DFT results

WReSeS₃, ultrathin sheet | optB88-vdW (remark: doubtful: the cell and its end members may not have kept one structure) | mixing enthalpy ΔH_mix with respect to WReS₄ and WReSe₄ in the same 2D structure -9.393 meV atom⁻¹
HfCrPt6 (P4/mmm) | hybrid DFT (HSE06) | DOS near E_F (about ±0.4 eV) 0.519 states/eV per atom | spin polarisation of the electronic states near the Fermi level 11.82 % | maximum spin magnetic moment on a single atom 3.536 μB